DFT results

AcHICl (R3m) was studied in r2SCAN+rVV10, where its B/G equals 1.59, its P-wave velocity VP equals 2.79 km/s, its shear sound velocity equals 1.63 km/s, its average sound velocity equals 1.81 km/s, its Debye temperature θD equals 176 K and its minimum lattice thermal conductivity equals 0.36 W/m·K.

Sc3Mo2Si3 (P6_3/mcm, #193) was studied in r²SCAN, where its density of states at the Fermi level equals 0.46 per eV per atom.

ordered LaPt3Sn0.5Si0.5 (Pmmn, #59) was studied in r²SCAN, where its Pt–Si nearest-neighbor distance equals 2.38 angstrom, its Pt–Sn nearest-neighbor distance equals 2.62 angstrom and its La–Pt nearest-neighbor distance equals 3.08 angstrom.

CaRh4B (P6/mmm, #191) was studied in r²SCAN, where its bare intraband plasma frequency ħω_p equals 4.12 eV, its unscreened plasma energy (minimum over polarisation directions) equals 3.93 eV, its plasmonic FOM (−Re ε/Im ε) at 633 nm equals 0.43, its percentage of solar radiation absorbed by an opaque slab equals 34 %, its luminous transmittance of a 10 nm thick film equals 20 % and its hyperbolic window width equals 0.00 eV.